DFT results

- ordered In0.5Ga0.5Se0.5Te0.5 (space group R3m), I substituting for Te, 1 out of 7: r2SCAN+D3(BJ) ΔE_sub 1.07 eV
- ordered PbS0.5Se0.5 (space group R-3m), P substituting for S, 1 out of 7: WC (remark: doubtful: it includes the strain energy of another functional's geometry) ΔE_sub 1.79 eV
- Zr2S3Se (space group P3m1), Cl substituting for S (site 1 of 3), 1 in 12: DFT (PBE) (remark: doubtful: it includes the strain energy of another functional's geometry) ΔE_sub -0.27 eV
- hexagonal GeSb4Te7 (space group P-3m1), Pb substituting for Sb (site 2 of 2), 1 in 12: DFT (PBEsol) (remark: doubtful: it includes the strain energy of another functional's geometry) ΔE_sub -0.28 eV
- AlCl3, Si substituting for Al in a sheet, 1 out of 8: DFT (PBE) ΔE_sub 3.46 eV
- ordered Mg0.5Zn0.5Te (space group R3m), Al substituting for Zn (site 1 of 2), 1 out of 8: DFT (PBEsol) ΔE_sub 1.04 eV
- Ni5CoFe2 (space group Pmmm), Al substituting for Fe, 1 out of 8: DFT (PBEsol) ΔE_sub -1.29 eV
- AgOs2LiO6 (space group R32), B substituting for O (next to 1 Li and 2 Os), 1 out of 24: DFT (PBE) (remark: doubtful: it includes the strain energy of another functional's geometry) ΔE_sub 3.39 eV
- ordered Zr0.25Ti0.75O2 (space group Pm), Nb substituting for Ti (site 3 of 3), 1 out of 6: DFT (r2SCAN) ΔE_sub 1.87 eV
- monoclinic ZrO2, Si substituting for Zr, 1 out of 8: rVV10 (remark: doubtful: it includes the strain energy of another functional's geometry) ΔE_sub 4.16 eV
- ordered BaZr0.5Ti0.5O3 (space group P4mm), N substituting for O (next to 2 Zr), 1 out of 24: DFT (PBE) ΔE_sub 5.56 eV
- A15 AlV3, Ga substituting for Al, 1 out of 8: DFT (PBE) ΔE_sub -0.14 eV
- Ag2SrGe2 (space group I4/mmm), Ba substituting for Sr, 1 out of 5: MS2 (remark: doubtful: it includes the strain energy of another functional's geometry) ΔE_sub 0.03 eV
- Ti3TaSi4 (space group Pmmm), Al substituting for Si (site 1 of 2), 1 out of 16: RPBE (remark: doubtful: it includes the strain energy of another functional's geometry) ΔE_sub 0.20 eV
- Ga2InAs3 (space group P3m1), C substituting for As (site 5 of 6), 1 out of 18: DFT (PBEsol) (remark: doubtful: it includes the strain energy of another functional's geometry) ΔE_sub 2.39 eV
- SnPbSe2Te (space group R3m), Br substituting for Te, 1 out of 7: optB88-vdW (remark: doubtful: it includes the strain energy of another functional's geometry) ΔE_sub -1.58 eV
- Nb2YLaO8 (space group C2), Ti substituting for Nb (site 2 of 2), 1 out of 4: r2SCAN+D3(BJ) ΔE_sub 1.95 eV
- HgNa4P2 (space group R-3m), Sn substituting for P, 1 out of 8: DFT (r2SCAN) ΔE_sub 1.66 eV
- ordered Si0.5Ge0.375Sn0.125 (space group P3m1), Bi substituting for Sn, 1 out of 4: optB86b-vdW (remark: doubtful: it includes the strain energy of another functional's geometry) ΔE_sub 0.92 eV
- ordered Sn0.25Ge0.75 (space group P3m1), Bi substituting for Ge (next to 1 Ge and 3 Sn), 1 out of 27: PBE+D3(BJ) ΔE_sub 0.87 eV
- Ge2SiN4 (space group I-42d), C substituting for N, 1 out of 16: DFT (PBE) ΔE_sub 2.39 eV
- alpha-Si3N4 (space group P31c), V substituting for Si (site 1 of 2), 1 in 12: DFT (PBE) ΔE_sub 1.72 eV
- 8H-ZnS, Cl substituting for S (site 2 of 4), 1 out of 24: DFT (PBE) ΔE_sub 1.58 eV
- PbSi5 (space group P3m1), Al substituting for Pb, 1 out of 4: DFT (LDA) (remark: doubtful: it includes the strain energy of another functional's geometry) ΔE_sub -1.02 eV
- Co6MoNb (space group P-6m2), Pt substituting for Co (site 2 of 2), 1 out of 18: SevenNet-0 (machine-learned potential) ΔE_sub -0.50 eV
- AlMo6Si (space group Pm-3), As substituting for Si, 1 out of 4: DFT (PBE) ΔE_sub 0.92 eV
- Co2Si (space group Pnma), Ni substituting for Co (site 1 of 2), 1 out of 16: DFT (PBEsol) ΔE_sub -0.11 eV
- Bi3Sb3Se4Te5 (space group P1), As substituting for Se (next to 3 Bi), 1 out of 8: DFT (r2SCAN) (remark: doubtful: it includes the strain energy of another functional's geometry) ΔE_sub 1.20 eV
- NiMoP (space group P-62m), Sb substituting for P (3-fold site), 1 out of 9: DFT (r2SCAN) (remark: doubtful: it includes the strain energy of another functional's geometry) ΔE_sub 3.00 eV
- Co3Fe (space group P4/mmm), Pt substituting for Co (next to 12 Co), 1 out of 24: DFT (PBEsol) ΔE_sub -0.04 eV
- A15 AuTi3, In substituting for Au, 1 out of 8: DFT (r2SCAN) ΔE_sub 0.81 eV
- In3Al4P3As4 (space group R3m), Si substituting for P (site 3 of 3), 1 in 12: SevenNet-l3i5+D3(BJ) (machine-learned potential) ΔE_sub 1.51 eV